{"formula": "orthorhombic FeTeSe", "sg": "Pmn2_1", "xc": "r²SCAN", "EFG Vzz (Fe) [×10²¹ V/m²]": 10.1, "EFG asymmetry parameter η at the Fe site": 0.81, "EFG Vzz (Te) [×10²¹ V/m²]": 57.9, "EFG asymmetry parameter η at the Te site": 0.05, "EFG Vzz (Se) [×10²¹ V/m²]": 31.3, "EFG asymmetry parameter η at the Se site": 0.17}
{"formula": "orthorhombic La2Zn", "sg": "Pnma", "xc": "r²SCAN", "width of the energy range where the principal components of Re ε differ in sign [eV]": 0.00, "average interband ε₂ between 800 and 2500 nm": 57}